DFT results

| formula | case | functional | remark | result |
|---|---|---|---|---|
| a shorted capacitor of polar (Pca21) ZrO2 (001) between Ti-ended TiN(111) electrodes | 8 cation planes thick, rock-salt TiN strained to fit the film, abrupt single-domain model, polarization counted from cubic fluorite, with 1/2 O added and 1/2 H added for each outermost cation at its top interface, polarized toward the top interface | TASK on r²SCAN+rVV10 geometries | not checked against measurements; a band edge is near the Fermi level in r2SCAN+rVV10, so carriers may spill into the film in the reference capacitor; electrons in the film probably pin an interface's barrier in the reference capacitor | shift in the top-electrode electron injection barrier, referenced to the stoichiometric interface 0.61 eV |
| short-circuited Mo(110)/Hf$_{0.5}$Zr$_{0.5}$O$_{2}$(001)/Mo(110) capacitor with a polar Pca2_1 film | 8 cation planes thick, ordered alloy, bcc Mo strained to fit the film, abrupt single-domain model, polarization counted from cubic fluorite, with Ti in place of all the outermost cations at its top interface, polarized toward the top interface | PBEsol on r²SCAN+rVV10 geometries | not checked against measurements | shift in the top-electrode electron injection barrier, referenced to the stoichiometric interface 0.63 eV |
| short-circuited Ru(0001)/Hf$_{0.5}$Zr$_{0.5}$O$_{2}$(111)/Ru(0001) capacitor with a polar Pca2_1 film | 6 cation planes thick, ordered alloy, hcp Ru strained to fit the film, abrupt single-domain model, polarization counted from cubic fluorite, with Sc in place of all the outermost cations and 1/2 O removed for each outermost cation at its top interface, polarized away from the top interface | RPBE on r²SCAN+rVV10 geometries | not checked against measurements | shift in the top-electrode electron injection barrier, referenced to the stoichiometric interface 0.35 eV |
| a shorted capacitor of polar (Pca21) Hf0.5Zr0.5O2 (111) between Ir(111) electrodes | 6 cation planes thick, ordered alloy, fcc Ir strained to fit the film, abrupt single-domain model, polarization counted from cubic fluorite, with 1/2 O removed and 1/2 N added for each outermost cation at its top interface, polarized away from the top interface | RPBE on r²SCAN+rVV10 geometries | not checked against measurements | shift in the top-electrode electron injection barrier, referenced to the stoichiometric interface -0.14 eV |
| short-circuited Ru(0001)/HfO$_{2}$(111)/Ru(0001) capacitor with a polar Pca2_1 film | 6 cation planes thick, hcp Ru strained to fit the film, abrupt single-domain model, polarization counted from cubic fluorite, with 1/2 O removed and 1/2 F added for each outermost cation at its top interface, polarized away from the top interface | LDA on r²SCAN+rVV10 geometries | not checked against measurements | shift in the top-electrode electron injection barrier, referenced to the stoichiometric interface -0.24 eV |
| a shorted capacitor of tetragonal (P4mm) BaTiO3 (001) between SrO-ended SrRuO3(001) electrodes | 17 cation planes thick, ending in TiO2, cubic perovskite SrRuO3 strained to fit the film, abrupt single-domain model, with Al in place of all the outermost cations at its top interface, polarized toward the top interface, reached by spontaneous reversal from the opposite polarity | RPBE on r²SCAN+rVV10 geometries | not checked against measurements; sensitive to spin | shift of the top interface's electron barrier from the stoichiometric interface's (with the stoichiometric capacitor polarized the opposite way) 0.16 eV |
| a shorted capacitor of tetragonal (P4mm) BaTiO3 (001) between Pt(001) electrodes | 17 cation planes thick, ending in BaO, fcc Pt strained to fit the film, abrupt single-domain model, with Sr in place of all the outermost cations at its top interface, polarized away from the top interface | r²SCAN+rVV10 | not checked against measurements | shift in the top-electrode electron injection barrier, referenced to the stoichiometric interface 0.29 eV |
| short-circuited W(110)/ZrO$_{2}$(001)/W(110) capacitor with a polar Pca2_1 film | 8 cation planes, body-centred cubic W strained to fit the film, ideally sharp interfaces, monodomain, P taken relative to cubic fluorite, top interface with 1/2 F added and 1/2 O removed per outermost cation, P toward the top interface | PBEsol on r²SCAN+rVV10 geometries | not checked against measurements | shift in the top-electrode electron injection barrier, referenced to the stoichiometric interface -0.37 eV |
| Pca2_1 Hf$_{0.5}$Zr$_{0.5}$O$_{2}$(111) ferroelectric capacitor with Pt(111) electrodes under short-circuit boundary conditions | 6 cation planes thick, ordered alloy, fcc Pt strained to fit the film, abrupt single-domain model, polarization counted from cubic fluorite, with Ta in place of all the outermost cations and 1/2 O added for each outermost cation at its top interface, polarized toward the top interface | LDA on r²SCAN+rVV10 geometries | not checked against measurements; an electrode reconstructed; an electrode reconstructed in the reference capacitor | shift in the top-electrode electron injection barrier, referenced to the stoichiometric interface -0.32 eV |
| shorted metal-ferroelectric-metal structure of Pca2_1 Hf$_{0.5}$Zr$_{0.5}$O$_{2}$(001) with O-terminated IrO$_{2}$(100) as top and bottom electrodes | 8 cation planes thick, ordered alloy, rutile IrO2 strained to fit the film, abrupt single-domain model, polarization counted from cubic fluorite, with 1/2 O removed and 1/2 F added for each outermost cation at its top interface, polarized toward the top interface | RPBE on r²SCAN+rVV10 geometries | not checked against measurements; an electrode reconstructed; the film became distorted at an interface; the reference film became distorted at an interface | shift in the top-electrode electron injection barrier, referenced to the stoichiometric interface 0.12 eV |
| short-circuited W(110)/Hf$_{0.5}$Zr$_{0.5}$O$_{2}$(001)/W(110) capacitor with a polar Pca2_1 film | 8 cation monolayers of ordered alloy, misfit taken up by straining the bcc W, abrupt interfaces, no domain walls, 1/2 ML of H added at the top interface (ML = one per outermost cation), upward polarization referred to cubic fluorite | TASK on r²SCAN+rVV10 geometries | not checked against measurements | shift in the top-electrode electron injection barrier, referenced to the stoichiometric interface -0.18 eV |
| wurtzite Al$_{0.67}$Sc$_{0.33}$N(0001) capacitor with short-circuited Mo(110) electrodes | 8 cation planes thick, ordered alloy with zigzag chains of the rarer cation, bcc Mo strained to fit the film, single domain, with Mg in place of all the outermost cations at its top interface, polarized away from the top interface | r²SCAN+rVV10 | not checked against measurements | shift in the top-electrode electron injection barrier, referenced to the stoichiometric interface 0.62 eV |